Computed values

## antifluorite Li2Se (Fm-3m), +1.5% biaxial strain in the (110) plane, other dimensions held
SevenNet-l3i5 (machine-learned potential) results
strain energy per atom: 2.086 meV/atom
⟨σ∥⟩ (tension positive): 1.164 GPa